Calculated properties

Ti₅In₂ (C2/m, no. 12), [001] axis strained uniaxially by -3% / r2SCAN / unit cell dimension a: 9.829 angstrom / b: 3.988 angstrom / c: 6.480 angstrom / crystal density: 6.160 g/cm³ / average nearest-neighbour interatomic distance: 2.832 angstrom / smallest first-neighbour distance of titanium: 2.811 angstrom
HgGaSe₂ (I4/mcm, no. 140), at 4 gigapascals / r2SCAN / unit cell dimension a: 7.659 angstrom / c: 6.113 angstrom / crystal density: 7.932 g/cm³ / average nearest-neighbour interatomic distance: 2.572 angstrom / d_max from Hg to its first coordination shell: 3.222 angstrom / relative volume variation: -9.475 %
ordered GaSe₀.₇₅S₀.₂₅ (P6₃mc, no. 186), [11̄00] axis strained uniaxially by +1.2% / r2SCAN+D3(BJ) / unit cell dimension a: 3.742 angstrom / crystal density: 4.757 g/cm³ / average nearest-neighbour interatomic distance: 2.421 angstrom / smallest first-neighbour distance of selenium: 2.445 angstrom / d_max from Se to its first coordination shell: 2.456 angstrom / average lateral strain: -0.248 %
UB₂C (R3̄m, no. 166) / PBEsol / unit cell dimension a: 6.497 angstrom / c: 10.53 angstrom / crystal density: 10.55 g/cm³ / average nearest-neighbour interatomic distance: 1.735 angstrom; vs observed: a = 6.537, c = 10.784 Å (β, rhombohedral, powder x-ray diffraction)